We ran r2SCAN on HSE06 geometries on the La-Y pair (La_{Hf}–Y_{Zr}) in HfZrO4 (Pc, no. 7) (polar orthorhombic phase, Hf and Zr in alternate (001) planes, charge -1, spin 1/2, about C1 symmetry, nucleus: O with 1 Hf at 2.02 Å, 1 Zr at 2.15 Å, 1 O at 2.28 Å and 1 La at 2.53 Å, 2.28 Å from the atom with the most spin) (remark: this charge is never the stable one; the defect's images may have set the spin's place; in a test radical the isotropic part was over 25% off the all-electron value) and found that its ¹⁷O isotropic hyperfine coupling constant is -63.5 MHz and its ¹⁷O dipolar hyperfine coupling T (A∥ = a_iso + 2T) is -62.5 MHz.
We ran PBEsol on HSE06 geometries on the F-H pair (F_{O}–H_{i}) in α-quartz GeO2 (P3121, no. 152) (charge +1, spin 1/2, about C1 symmetry, nucleus: O with 2 Ge at 1.75 to 1.76 Å, 1.76 Å from the atom with the most spin) (remark: this charge is never the stable one) and found that its ¹⁷O isotropic hyperfine coupling constant is -40.3 MHz, its ¹⁷O dipolar hyperfine coupling T (A∥ = a_iso + 2T) is -19.1 MHz, its ¹⁷O nuclear quadrupole coupling e²Qq/h is -6.49 MHz and its net spin within the atom's Voronoi cell is 0.113 electrons.
We ran DD-PBE0 on HSE06 geometries on Ca on Hf's site next to a vacancy of O in monoclinic HfO2 (P21/c) (charge +1, spin 1/2, on the O site with 3 Hf at a mean 2.08 Å, about C1 symmetry, nucleus: O with 2 Hf at 2.12 to 2.23 Å and 1 Ca at 2.26 Å, with the most spin) (remark: this charge is never the stable one) and found that its ¹⁷O isotropic hyperfine coupling constant is -42.5 MHz, its ¹⁷O dipolar hyperfine coupling T (A∥ = a_iso + 2T) is -121 MHz, its ¹⁷O nuclear quadrupole coupling e²Qq/h is -14.3 MHz and its net spin within the atom's Voronoi cell is 0.810 electrons.
When the C-N pair (C_{O}–N_{O}) in monoclinic ZrO2 (P21/c, no. 14) (charge 0, spin 1/2, on the O site with 4 Zr at a mean 2.21 Å and the O site with 3 Zr at a mean 2.09 Å, about C1 symmetry, nucleus: O with 3 Zr at 2.06 to 2.14 Å, 4.95 Å from the atom with the most spin) is calculated with DD-PBE0 on HSE06 geometries (remark: this charge is never the stable one), the ¹⁷O isotropic hyperfine coupling constant is -10.6 MHz, the ¹⁷O dipolar hyperfine coupling T (A∥ = a_iso + 2T) is -1.58 MHz, the ¹⁷O nuclear quadrupole coupling e²Qq/h is -0.92 MHz and the net spin within the atom's Voronoi cell is 0.010 electrons.
When the Mg-Zn pair (Mg_{Al}–Zn_{Al}) in α-Al2O3 (charge 0, spin 1, about C1 symmetry, nucleus: O with 3 Al at 1.86 to 1.95 Å and 1 Zn at 2.07 Å, 2.55 Å from the atom with the most spin) is calculated with r2SCAN on HSE06 geometries (remark: in a test radical the isotropic part was over 25% off the all-electron value), the ¹⁷O isotropic hyperfine coupling constant is -16.0 MHz and the ¹⁷O dipolar hyperfine coupling T (A∥ = a_iso + 2T) is -12.1 MHz.
We ran r2SCAN on HSE06 geometries on a Be-on-Ga substitution in β-Ga2O3 (charge +1, spin 1, on the Ga site with 4 O at a mean 1.84 Å, about C1 symmetry, nucleus: O with 3 Ga at 1.87 to 1.99 Å, 4.65 Å from the atom with the most spin) (remark: a lower, rearranged state exists; in a test radical the isotropic part was over 25% off the all-electron value) and found that its ¹⁷O isotropic hyperfine coupling constant is -26.6 MHz and its ¹⁷O dipolar hyperfine coupling T (A∥ = a_iso + 2T) is -19.7 MHz.
When Al on Y's site next to N on O's site in cubic Y2O3 (Ia-3) (charge +2, spin 1/2, on the Y site with 6 O at a mean 2.28 Å, about C1 symmetry, nucleus: O with 3 Y at 2.18 to 2.20 Å, 2.99 Å from the atom with the most spin) is calculated with PBEsol on HSE06 geometries, the ¹⁷O isotropic hyperfine coupling constant is -6.11 MHz, the ¹⁷O dipolar hyperfine coupling T (A∥ = a_iso + 2T) is -4.78 MHz, the ¹⁷O nuclear quadrupole coupling e²Qq/h is 1.01 MHz and the net spin within the atom's Voronoi cell is 0.031 electrons.
We ran DD-PBE0 on HSE06 geometries on a Co-on-Ti substitution in anatase TiO2 (charge -2, spin 3/2, about C2 symmetry, nucleus: O with 2 Ti at 1.83 to 1.91 Å and 1 Co at 2.03 Å, 2.03 Å from the atom with the most spin, mean of 2 alike) and found that its ¹⁷O isotropic hyperfine coupling constant is -15.8 MHz, its ¹⁷O dipolar hyperfine coupling T (A∥ = a_iso + 2T) is -1.89 MHz, its ¹⁷O nuclear quadrupole coupling e²Qq/h is -1.03 MHz and its net spin within the atom's Voronoi cell is 0.031 electrons.
When a Mn-on-Hf substitution in hafnon (HfSiO4) (charge 0, spin 3/2, about C2v symmetry, nucleus: O with 1 Si at 1.65 Å, 1 Mn at 1.92 Å and 1 Hf at 2.37 Å, 1.92 Å from the atom with the most spin, mean of 2 alike) is calculated with r2SCAN on HSE06 geometries (remark: in a test radical the isotropic part was over 25% off the all-electron value), the ¹⁷O isotropic hyperfine coupling constant is 0.19 MHz and the ¹⁷O dipolar hyperfine coupling T (A∥ = a_iso + 2T) is 2.62 MHz.
We ran DD-PBE0 on HSE06 geometries on the Hf-Sn pair (Hf_{Si}–Sn_{Si}) in alpha-quartz SiO2 (charge -1, spin 1/2, about C1 symmetry, nucleus: O with 1 Si at 1.58 Å and 1 Sn at 2.02 Å, 2.02 Å from the atom with the most spin) (remark: a lower, rearranged state exists) and found that its ¹⁷O isotropic hyperfine coupling constant is -129 MHz, its ¹⁷O dipolar hyperfine coupling T (A∥ = a_iso + 2T) is -25.0 MHz, its ¹⁷O nuclear quadrupole coupling e²Qq/h is 4.00 MHz and its net spin within the atom's Voronoi cell is 0.154 electrons.
When the Ge-Zn pair (Ge_{In}–Zn_{In}) in c-In2O3 (charge +1, spin 1/2, on the In site with 6 O at a mean 2.18 Å and the In site with 6 O at a mean 2.19 Å, about C1 symmetry, nucleus: O with 1 Zn at 2.04 Å and 3 In at 2.24 to 2.27 Å, 2.61 Å from the atom with the most spin) is calculated with HSE (remark: a lower, rearranged state exists), the ¹⁷O isotropic hyperfine coupling constant is -36.5 MHz, the ¹⁷O dipolar hyperfine coupling T (A∥ = a_iso + 2T) is -33.7 MHz, the ¹⁷O nuclear quadrupole coupling e²Qq/h is -3.52 MHz, the ηQ is 0.11, the net spin within the atom's Voronoi cell is 0.204 electrons and the local s-channel spin population (PAW-sphere projection) is 0.006 electrons.
When a Cr-on-Ti substitution in tetragonal SrTiO3 (I4/mcm, no. 140) (charge 0, spin 1, about C1 symmetry, nucleus: O with 1 Cr at 1.80 Å, 1 Ti at 2.14 Å and 4 Sr at 2.71 to 2.80 Å, 1.8 Å from the atom with the most spin) is calculated with PBEsol on HSE06 geometries (remark: some of the distortion may be the host's own), the ¹⁷O isotropic hyperfine coupling constant is 2.01 MHz, the ¹⁷O dipolar hyperfine coupling T (A∥ = a_iso + 2T) is -6.59 MHz, the ¹⁷O nuclear quadrupole coupling e²Qq/h is 2.85 MHz and the net spin within the atom's Voronoi cell is 0.014 electrons.
We ran HSE on the N-Zr pair (N_{O}–Zr_{La}) in A-type La2O3 (charge +3, spin 1/2, on the O site with 4 La at a mean 2.39 Å, about C1 symmetry, nucleus: O with 1 N at 1.36 Å and 5 La at 2.61 to 2.94 Å, 1.36 Å from the atom with the most spin) and found that its ¹⁷O isotropic hyperfine coupling constant is -23.5 MHz, its ¹⁷O dipolar hyperfine coupling T (A∥ = a_iso + 2T) is -39.5 MHz, its ¹⁷O nuclear quadrupole coupling e²Qq/h is -10.3 MHz, its ηQ is 0.66, its net spin within the atom's Voronoi cell is 0.227 electrons and its local s-channel spin population (PAW-sphere projection) is 0.004 electrons.
We ran PBEsol on HSE06 geometries on a Rh-on-Ga substitution in InGaZnO4 (P2/m, no. 10) (Ga and Zn ordered in rows, charge -1, spin 1/2, about Cs symmetry, nucleus: O with 2 Ga at 1.87 to 2.15 Å and 2 Zn at 1.99 Å, 3.67 Å from the atom with the most spin) and found that its ¹⁷O isotropic hyperfine coupling constant is -12.2 MHz, its ¹⁷O dipolar hyperfine coupling T (A∥ = a_iso + 2T) is -1.27 MHz, its ¹⁷O nuclear quadrupole coupling e²Qq/h is -2.38 MHz and its net spin within the atom's Voronoi cell is 0.011 electrons.
We ran HSE on a Tc-on-Sn substitution in cassiterite (SnO2) (charge +2, spin 1/2, about D2h symmetry, nucleus: O with 1 Tc at 1.89 Å and 2 Sn at 2.21 Å, 1.89 Å from the atom with the most spin, mean of 2 alike) and found that its ¹⁷O isotropic hyperfine coupling constant is 2.08 MHz, its ¹⁷O dipolar hyperfine coupling T (A∥ = a_iso + 2T) is 2.54 MHz, its ¹⁷O nuclear quadrupole coupling e²Qq/h is 2.80 MHz, its ηQ is 0.64, its net spin within the atom's Voronoi cell is -0.022 electrons and its local s-channel spin population (PAW-sphere projection) is -0.001 electrons.
We ran PBEsol on HSE06 geometries on S on O's site next to a vacancy of O in wurtzite ZnO (P63mc) (charge +1, spin 1/2, about Cs symmetry, nucleus: O with 4 Zn at 1.93 to 1.99 Å, 3.49 Å from the atom with the most spin, mean of 2 alike) (remark: this charge is never the stable one) and found that its ¹⁷O isotropic hyperfine coupling constant is -17.9 MHz, its ¹⁷O dipolar hyperfine coupling T (A∥ = a_iso + 2T) is -5.26 MHz, its ¹⁷O nuclear quadrupole coupling e²Qq/h is -0.98 MHz and its net spin within the atom's Voronoi cell is 0.036 electrons.
When the N-Ti pair (N_{O}–Ti_{Mg}) in MgO (Fm-3m, no. 225) (charge 0, spin 1/2, about C4v symmetry, nucleus: O with 5 Mg at 2.12 to 2.14 Å and 1 Ti at 2.20 Å, 2.2 Å from the atom with the most spin) is calculated with DD-PBE0 on HSE06 geometries, the ¹⁷O isotropic hyperfine coupling constant is 0.21 MHz, the ¹⁷O dipolar hyperfine coupling T (A∥ = a_iso + 2T) is -0.48 MHz, the ¹⁷O nuclear quadrupole coupling e²Qq/h is -0.20 MHz and the net spin within the atom's Voronoi cell is -0.001 electrons.